Q: What does r2SCAN meta-GGA give for Pd2Bi3(10-10) in P63/mmc?
A: The surface energy σ is 0.48 J/m².

Q: What does r2SCAN+rVV10 give for LaSCl in F-43m?
A: The enthalpy of formation is -2.63 eV per atom.

Q: What does r2SCAN meta-GGA give for Co7Ni in P-6m2?
A: The shear modulus μ is 96 GPa and the tensile modulus is 253 GPa.

Task: estimate the r2SCAN+rVV10 result for ordered Bi2Te0.5Se2.5 in R-3m.
Answer: calculated min. direct gap 0.68 eV

Task: estimate the r2SCAN+rVV10 result for CdBe3Se4(010) in Pna21.
Answer: surface energy σ 0.55 J/m²

Q: What does r2SCAN+U give for Ca7BeMn8Te8O48 in P1?
A: The shear modulus μ is 60 GPa and the tensile modulus is 152 GPa.

Q: What does r2SCAN meta-GGA give for La5Th3Ge6 in Amm2?
A: The shear modulus μ is 39 GPa and the tensile modulus is 98 GPa.

Task: estimate the r2SCAN meta-GGA result for Ba5Sr2O5(O2)2 in I4/mmm.
Answer: V/N 18.6 Å³ per atom

Q: What does r2SCAN meta-GGA give for La2ScAlO6 in R-3?
A: The enthalpy of formation is -3.71 eV per atom.

Q: What does r2SCAN+rVV10 give for HgBeTe2 in P42/m?
A: The density ρ is 5.98 g/cm^3, the formation energy ΔE_cp relative to the most competing phases is 118 meV atom⁻¹ and the cohesive energy (E_coh) is 2.60 eV per atom.

Q: What does r2SCAN meta-GGA give for BaLaRuGeO in P4/nmm?
A: The V/N is 22.3 Å³ per atom.

Q: What does r2SCANh give for double perovskite Ca3WO6?
A: The calculated min. direct gap is 4.73 eV, the density ρ is 5.20 g/cm^3 and the formation energy ΔE_cp relative to the most competing phases is 8 meV atom⁻¹.

Task: estimate the HSE06 hybrid DFT result for MgWN2 in P31.
Answer: calculated bandgap 1.98 eV

Task: estimate the r2SCAN meta-GGA result for BiMg2AlMo6O24 in Pc.
Answer: enthalpy of formation -2.18 eV per atom

Task: estimate the r2SCAN+rVV10 result for K2Nd18Te21 in P-3.
Answer: V/N 32.9 Å³ per atom

Task: estimate the r2SCANh result for Ac4PoTe5 in Pmc21.
Answer: calculated bandgap 1.12 eV